Computed values

Nb₅Ga₂Si in I4/mcm (spin-orbit: if heavy) was studied in r2SCAN, where its electrical resistivity due to phonon scattering at 300 K in the direction of highest conductivity (r²SCAN plus any spin-orbit coupling correction) equals 38.76 μΩ·cm, its resistivity anisotropy ρ_max/ρ_min (r2SCAN, with any spin-orbit correction) equals 1.28, its r2SCAN Ziman electron-phonon resistivity at 77 K, SOC-corrected where applicable equals 5.76 μΩ·cm, its temperature coefficient of the phonon-limited resistivity at 300 K (r2SCAN, with any spin-orbit correction) equals 0.370 % per K, its Drude momentum relaxation time of electrons at 300 K in r2SCAN, with any spin-orbit coupling correction included equals 11.0 fs and its bare plasma frequency from the r2SCAN functional, after any correction for spin-orbit effects equals 3.27 eV.